Calculated properties

HISS run on GdCuOSe (space group P4/nmm), (100) facet, film thickness 5.8 Å finished: max. atomic spin moment m_s = 6.927 μB
PBEsol run on KNaSmTaO5 (space group P4/nmm), (100) facet, film thickness 11.3 Å finished: max. atomic spin moment m_s = 4.998 μB
r2SCAN run on MgBi2O6 (space group P42/mnm), Sc substituting for Bi, 1 in 8 finished: max. atomic spin moment m_s = 0.403 μB
LDA run on TiTaMnIr, (110)-oriented film, slab thickness of about 9 Å (remark: doubtful) finished: max. atomic spin moment m_s = 0.000 μB
v2-sregTM run on FePd2O6 (space group P-31m), sheet, 1 layer finished: max. atomic spin moment m_s = 1.776 μB
r2SCAN run on TiVO4 (space group Pmma), (110) facet, film thickness 5.3 Å finished: max. atomic spin moment m_s = 1.434 μB
HSE12s run on CaPS3 (space group P2_1/c), antimony incorporated on the sulfur sublattice (site 2 of 3), site fraction 1/24 (remark: doubtful: differences from other cells or methods may come from unequal k-meshes, smearings or other settings) finished: max. atomic spin moment m_s = 0.498 μB
HSEsol run on BaSrCrO4 (space group P2_1/m), (010) facet, film thickness 11.5 Å finished: max. atomic spin moment m_s = 1.611 μB
r2SCAN run on Cs2FeH4 (space group I4/mmm) finished: max. atomic spin moment m_s = 2.118 μB
PBEsol+U run on CaCu3Si3GeO12 (space group R-3) finished: max. atomic spin moment m_s = 0.691 μB
HSE06 run on PuGa3 (space group P63/mmc), Pb substituting for Ga, 1 in 18 (remark: not the ground state; doubtful: the result may have an error that comes from the set-up or the analysis) finished: max. atomic spin moment m_s = 4.746 μB
rev-vdW-DF2+U run on Mn2Cr3AlS8 (space group R-3m) finished: max. atomic spin moment m_s = 4.476 μB
r²SCAN+rVV10 run on MnTa2F12, freestanding sheet finished: max. atomic spin moment m_s = 4.422 μB
optB88-vdW run on vesignieite (BaH2Cu3V2O10) (space group C2/m) (remark: not the ground state) finished: max. atomic spin moment m_s = 0.002 μB
r2SCAN run on CaMnCl4 (space group P2/m) finished: max. atomic spin moment m_s = 4.582 μB
HSE06 run on Ag2Cr2SiS6 (space group C2/m), (010) facet, film thickness 15.4 Å (remark: not the ground state) finished: max. atomic spin moment m_s = 3.117 μB
HSE06 run on Fe3Co2Pt (space group P-3m1), (10-10) facet, film thickness 7.0 Å (remark: doubtful: the result may have an error that comes from the set-up or the analysis) finished: max. atomic spin moment m_s = 3.397 μB
SCAN run on Be26AsTe27 (space group F-43m) (remark: doubtful) finished: max. atomic spin moment m_s = 0.107 μB
vdW-DF2 run on MnGa2S2Se2 (space group P1) finished: max. atomic spin moment m_s = 4.202 μB
SOGGA run on LiCrP2O7 (space group P21) finished: max. atomic spin moment m_s = 2.782 μB
PBEsol run on Cs2UO4 (space group Cmmm), neutral uranium vacancy, 28-atom host supercell (remark: doubtful) finished: max. atomic spin moment m_s = 1.002 μB
LDA run on chalcopyrite AgInS2 (space group I-42d), lutetium incorporated on the silver sublattice, Lu doping level: 25% finished: max. atomic spin moment m_s = 0.000 μB
r²SCAN+rVV10 run on SrCuCo2F8 (space group Cmmm), (010) facet, film thickness 7.2 Å finished: max. atomic spin moment m_s = 2.745 μB
HSE06 run on FeCoNi2 (space group P-3m1), (11-20) facet, film thickness 7.4 Å finished: max. atomic spin moment m_s = 3.427 μB